Calculated properties

At the DFT-HSE06 level, As substituting for Ga near the interface of HfO$_2$ on GaAs(110) (1.1 Å into the GaAs from interface 2, the lower (110) face of GaAs against HfO2, at a site bonded to 3 As + 1 O) (remark: one site in one model; the defect moves or rebonds away from this site) shows a total spin moment in charge state -3 of 1 μB, a length of the shortest bond formed by the As atom, with As, in the -3 charge state of 2.418 angstrom, a net atomic charge on the As atom from IAO population analysis, charge state -3 of 0.01 e and a max. Hirshfeld spin per atom (As, q = -3) of 0.45 μB.
At the DFT-HSE06 level, a Si dangling bond (backed by three Si, a centre of the Pb family) with N in place of the Si near the interface of Si$_2$N$_2$O on a Si(001) substrate (0.9 Å into the Si from interface 1) (remark: one site in one model) shows a total spin moment in charge state -2 of 0.00 μB, a distance from the N atom to its nearest bonded neighbor, Si, in the -2 charge state of 1.661 angstrom and a net atomic charge on the N atom from IAO population analysis, charge state -2 of -1.11 e.
According to DFT-HSE06, oxygen interstitial close to the amorphous Al$_2$O$_3$/amorphous SiO$_2$ interface (2.0 Å into the amorphous Al2O3 from interface 1, bonded to 3 Al at charge +2, bonded to 4 Al at charge -2) (remark: one site in one model) has a total spin moment in charge state -1 of 1 μB, a distance from the O atom to its nearest bonded neighbor, Al, in the -1 charge state of 1.754 angstrom, a net atomic charge on the O atom from IAO population analysis, charge state -1 of -0.91 e and a max. Hirshfeld spin per atom (O, q = -1) of 0.62 μB.
According to DFT-HSE06, an O vacancy near the interface of the (001) face of monoclinic ZrO$_2$ on amorphous SiO$_2$ (0.6 Å into the amorphous SiO2 from interface 2, at a site bonded to 1 Si + 1 Zr) (remark: one site in one model) has a total spin moment in charge state 0 of 0.00 μB and a shortest distance between neighbouring atoms across the vacancy, Si-Zr, charge state 0 of 3.13 angstrom.
According to DFT-HSE06, a near-interface arsenic vacancy in the Al$_2$O$_3$/In-terminated InAs(001) stack (5.1 Å into the InAs from interface 1, the upper cation-terminated (001) face of InAs against Al2O3, at a site bonded to 4 In) (remark: one site in one model) has a total spin moment in charge state -1 of 0.00 μB and a minimum In–In distance across the vacancy (q = -1) of 3.09 angstrom.
According to DFT-HSE06, oxygen interstitial close to the amorphous La$_2$O$_3$/amorphous SiO$_2$ interface (3.3 Å into the amorphous La2O3 from interface 1, bonded to 3 La + 1 O at charge 0, bonded to 4 La at charge -2) (remark: one site in one model; the defect moves or rebonds away from this site) has a total spin moment in charge state -1 of 1 μB, a distance from the O atom to its nearest bonded neighbor, La, in the -1 charge state of 2.306 angstrom, a net atomic charge on the O atom from IAO population analysis, charge state -1 of -0.79 e and a max. Hirshfeld spin per atom (O, q = -1) of 0.77 μB.
At the DFT-HSE06 level, an O vacancy with added 2 F near the interface of HfO2/SiO2 on Si(001) (model 2) (0.0 Å into the Si from interface 1, the upper (001) face of Si against SiO2) (remark: one site in one model) shows a total spin moment in charge state +2 of 0.00 μB.
At the DFT-HSE06 level, V_O + N near the SiO$_2$/GaN(1-100) interface (0.7 Å into the amorphous SiO2 from interface 1) (remark: one site in one model; the defect moves or rebonds away from this site) shows a total spin moment in charge state +2 of 1 μB, a distance from the N atom to its nearest bonded neighbor, O, in the +2 charge state of 1.348 angstrom, a net atomic charge on the N atom from IAO population analysis, charge state +2 of -0.26 e and a max. Hirshfeld spin per atom (N, q = +2) of 0.61 μB.
At the DFT-HSE06 level, a •Si≡C3 center with O added close to the SiO$_2$/4H-SiC{0001} interface of model 3 (0.7 Å into the 4H-SiC from interface 1, the Si face, (0001), of 4H-SiC against SiO2) (remark: one site in one model) shows a total spin moment in charge state 0 of 1 μB, a distance from the O atom to its nearest bonded neighbor, Si, in the 0 charge state of 1.646 angstrom, a net atomic charge on the O atom from IAO population analysis, charge state 0 of -0.52 e and a max. Hirshfeld spin per atom (O, q = 0) of 0.79 μB.
According to DFT-HSE06, N_O with added H near the a-Al$_2$O$_3$/a-InGaZnO$_4$ interface (0.6 Å into the amorphous InGaZnO4 from interface 2) (remark: one site in one model; the passivant doesn't stay bonded at the defect) has a total spin moment in charge state +5 of 1 μB and a max. Hirshfeld spin per atom (N, q = +5) of 0.59 μB.
According to DFT-HSE06, oxygen interstitial close to the amorphous ZrO$_2$/amorphous Al$_2$O$_3$ interface (3.2 Å into the amorphous ZrO2 from interface 2, bonded to 2 O at charge +2, bonded to 3 Zr at charge -2) (remark: one site in one model) has a total spin moment in charge state +1 of 1 μB, a length of the shortest bond formed by the O atom, with O, in the +1 charge state of 1.280 angstrom, a net atomic charge on the O atom from IAO population analysis, charge state +1 of -0.18 e and a max. Hirshfeld spin per atom (O, q = +1) of 0.48 μB.
At the DFT-HSE06 level, O interstitial defect in the vicinity of the orthorhombic Hf$_{0.5}$Zr$_{0.5}$O$_2$(100)/a-Al$_2$O$_3$ interface (0.6 Å into the orthorhombic Hf0.5Zr0.5O2 from interface 1, bonded to 1 Al + 1 Hf + 1 O + 1 Zr at charge +2, bonded to 1 Al + 1 Hf + 1 Zr at charge -2) (remark: one site in one model) shows a total spin moment in charge state 0 of 0.00 μB, a length of the shortest bond formed by the O atom, with O, in the 0 charge state of 1.394 angstrom and a net atomic charge on the O atom from IAO population analysis, charge state 0 of -0.35 e.
According to HSE06+D3(BJ), interstitial hydrogen near the interface between amorphous SiO$_2$ and monolayer MoS$_2$ (0.4 Å into the monolayer MoS2 from interface 1, bonded to 1 O at charge +1, bonded to 1 S at charge -1) (remark: one site in one model; its depth differs with its charge) has a total spin moment in charge state +1 of 0.00 μB, a distance from the H atom to its nearest bonded neighbor, O, in the +1 charge state of 0.988 angstrom and a net atomic charge on the H atom from IAO population analysis, charge state +1 of 0.41 e.
According to DFT-HSE06, an O vacancy with added S near the interface of monoclinic HfO2(001) on amorphous SiO2 (0.7 Å into the monoclinic HfO2 from interface 1) (remark: one site in one model; the defect moves or rebonds away from this site; its depth differs with its charge) has a total spin moment in charge state +4 of 0.00 μB, a distance from the S atom to its nearest bonded neighbor, O, in the +4 charge state of 1.555 angstrom and a net atomic charge on the S atom from IAO population analysis, charge state +4 of 0.99 e.
According to DFT-HSE06, an O vacancy with 2 neighboring O replaced by 2 N, near the a-HfO$_2$/a-In$_2$O$_3$ interface (0.0 Å into the amorphous HfO2 from interface 1) (remark: one site in one model; involves a charge at which two N have bonded as N2 or its anion; its depth differs with its charge) has a total spin moment in charge state +5 of 1 μB and a max. Hirshfeld spin per atom (N, q = +5) of 0.39 μB.
According to DFT-HSE06, Mg_In near the a-HfO$_2$/a-In$_3$GaZn$_2$O$_8$ interface (1.1 Å into the amorphous In3GaZn2O8 from interface 2, at a site bonded to 6 O) (remark: one site in one model) has a total spin moment in charge state 0 of 1 μB, a distance from the Mg atom to its nearest bonded neighbor, O, in the 0 charge state of 2.102 angstrom, a net atomic charge on the Mg atom from IAO population analysis, charge state 0 of 1.65 e and a max. Hirshfeld spin per atom (O, q = 0) of 0.72 μB.
According to DFT-HSE06, substitutional W_Si near the interface of SiO$_2$ on a Si$_3$N$_4$ substrate (1.2 Å into the amorphous SiO2 from interface 2, at a site bonded to 1 N + 3 O) (remark: one site in one model) has a total spin moment in charge state -1 of 1 μB, a distance from the W atom to its nearest bonded neighbor, O, in the -1 charge state of 1.716 angstrom, a net atomic charge on the W atom from IAO population analysis, charge state -1 of 1.50 e and a max. Hirshfeld spin per atom (W, q = -1) of 0.80 μB.
According to DFT-HSE06, oxygen interstitial close to the amorphous Al$_2$O$_3$/amorphous InGa$_3$Zn$_2$O$_8$ interface (6.9 Å into the amorphous InGa3Zn2O8 from interface 2, bonded to 2 O at charge +2, bonded to 1 Ga + 2 In at charge -2) (remark: one site in one model; the defect moves or rebonds away from this site; its depth differs with its charge) has a total spin moment in charge state -1 of 1 μB, a distance from the O atom to its nearest bonded neighbor, Ga, in the -1 charge state of 1.861 angstrom, a net atomic charge on the O atom from IAO population analysis, charge state -1 of -0.79 e and a max. Hirshfeld spin per atom (O, q = -1) of 0.61 μB.
At the DFT-HSE06 level, a near-interface In vacancy at Al$_2$O$_3$ on In-terminated InP(001) (0.2 Å into the InP from interface 1, the upper cation-terminated (001) face of InP against Al2O3, at a site bonded to 3 O + 2 P) (remark: one site in one model; the defect moves or rebonds away from this site) shows a total spin moment in charge state +2 of 1 μB, a shortest distance between neighbouring atoms across the vacancy, O-P, charge state +2 of 1.51 angstrom and a max. Hirshfeld spin per atom (P, q = +2) of 0.46 μB.
At the DFT-HSE06 level, La_Mo point defect in suspended monolayer 2H-MoSe$_2$ (remark: such sites, shapes and spins missed their lab check) shows a total spin magnetisation (q = -2) of 1 μB, a minimum La–Se distance for defect charge -2 of 2.82 angstrom and a net atomic charge of La from Bader analysis, charge state -2 of 1.54 e.
According to DFT-HSE06, V_Ga near the interface of Si$_3$N$_4$ on the polar faces of Al$_{0.25}$Ga$_{0.75}$N (3.9 Å into the Al0.25Ga0.75N from interface 2, the N face, (000-1), of Al0.25Ga0.75N against Si3N4, at a site bonded to 4 N) (remark: one site in one model; the defect moves or rebonds away from this site) has a total spin moment in charge state -2 of 1 μB, a minimum N–N distance across the vacancy (q = -2) of 2.94 angstrom and a max. Hirshfeld spin per atom (N, q = -2) of 0.73 μB.
According to DFT-HSE06, Al on Si's site near the interface of SiO2 on Si0.75Ge0.25(001) strained to Si (1.3 Å into the amorphous SiO2 from interface 1, at a site bonded to 4 O) (remark: one site in one model) has a total spin moment in charge state -1 of 0.00 μB, a distance from the Al atom to its nearest bonded neighbor, O, in the -1 charge state of 1.725 angstrom and a net atomic charge on the Al atom from IAO population analysis, charge state -1 of 1.38 e.
According to DFT-HSE06, V_Ga near the interface of SiO$_2$ on the polar faces of Al$_{0.25}$Ga$_{0.75}$N (5.8 Å into the Al0.25Ga0.75N from interface 1, the metal face, (0001), of Al0.25Ga0.75N against SiO2, at a site bonded to 4 N) (remark: one site in one model) has a total spin moment in charge state -1 of 2 μB, a minimum N–N distance across the vacancy (q = -1) of 3.54 angstrom and a max. Hirshfeld spin per atom (N, q = -1) of 0.76 μB.
At the DFT-HSE06 level, an O vacancy near the interface of amorphous HfO2 on amorphous Al2O3 (1.9 Å into the amorphous HfO2 from interface 1, at a site bonded to 3 Hf) (remark: one site in one model) shows a total spin moment in charge state +1 of 1 μB, a minimum Hf–Hf distance across the vacancy (q = +1) of 3.28 angstrom and a max. Hirshfeld spin per atom (Hf, q = +1) of 0.30 μB.